Calculations on intact adsorbed ZrCp(NMe2)3 on amorphous Al2O3 surface at a coverage of 7.2 OH per nm² (θ = 0.45 nm⁻²) with r2SCAN on r2SCAN+rVV10 geometries (remark: one small patch, and a learned potential made the glass; the surface is metastable, as it has a lower form; at best metastable, as a reacted form is lower; a bond of the surface opens) yield an adsorbate-induced VL shift vs. the surface before adsorption of -0.64 eV.